Computed values

When the (11-20) facet of AlBN2 in #160 (4.3 Å film) is calculated with PBEsol, the electron affinity χ is 3.83 eV.
When the (010) facet of gallium tantalate in #60 (5.8 Å film) is calculated with PBEsol, the electron affinity χ is 3.87 eV.
We ran LAK on the (110) surface of K2Se5 in C2/m (12.3 Å film) and found that its electron affinity χ is 1.96 eV.
We ran r2SCAN on the (010) surface of LiC2HO2 in P-1 (14.1 Å film) and found that its electron affinity χ is 3.14 eV.
We ran HSEsol on the (010) surface of Ga2Si2O7 in P21/c (9.4 Å film) and found that its electron affinity χ is 4.51 eV.
When the (110) facet of Cs3H6Ir in #225 (6.3 Å film) is calculated with r2SCAN+D3(BJ)+SOC, the electron affinity χ is 0.81 eV.
We ran r2SCAN+D3(BJ)-ATM on the (110) facet of AlInN4Sc2 in #123 (4.4 Å film) and found that its electron affinity χ is 3.11 eV.
When a sheet of Bi2Sb2S3Te3 is calculated with SCAN+rVV10, the electron affinity χ is 5.01 eV.
We ran HSEsol on a neutral Te-on-S antisite in a sheet of Hf3S3Se2Te (36-atom cell) (remark: doubtful) and found that its electron affinity χ is 4.89 eV.
When the (110) facet of BCaN3Sr2 in #123 (7.8 Å film) is calculated with HISS, the electron affinity χ is 1.30 eV.
When the (100) facet of AsSe3Tl in #4 (14.3 Å film) is calculated with BEEF-vdW, the electron affinity χ is 3.98 eV.
When the (001) facet of barium sulfate in #62 (3.6 Å film) is calculated with r2SCAN+D3(BJ), the electron affinity χ is 1.49 eV.
We ran r2SCAN on a thin (110)-oriented layer of CdS2Zn (about 10 Å thick ({21-30} on the underlying hexagonal axes), with Se for the outermost S) and found that its electron affinity χ is 4.02 eV.
We ran r2SCAN on the (110) facet of magnesium acetylide in #136 (8.3 Å film) and found that its electron affinity χ is 3.51 eV.
When the (010) facet of Ag2S5Sr2Zr in #12 (7.7 Å film) is calculated with optB88-vdW, the electron affinity χ is 3.88 eV.
We ran HSE06 on the (110) surface of Ga3PAs2 in C2221 (10.6 Å film) and found that its electron affinity χ is 3.72 eV.